Calculated properties

r2SCAN+rVV10 predicts that monoclinic CuMgGaTe<sub>3</sub> in Cm has a calculated E<sub>gap</sub> of 0.66 eV.
r2SCAN+rVV10 predicts that the cubic BaMoO<sub>3</sub>(210) surface has a γ<sub>surf</sub> of 1.73 J m⁻².
r2SCAN predicts that the cubic LuRh<sub>3</sub>C(100) surface in Pm-3m has a γ<sub>surf</sub> of 1.92 J m⁻².
r2SCAN+rVV10, against HSE06's band edges predicts that a hydrogen interstitial defect in cubic RhAsTe in P2<sub>1</sub>3 has an acceptor transition level relative to the valence band maximum of 1.00 eV and an E<sub>f</sub>(H_i⁺, E<sub>F</sub> = E<sub>VBM</sub>) of 0.93 eV.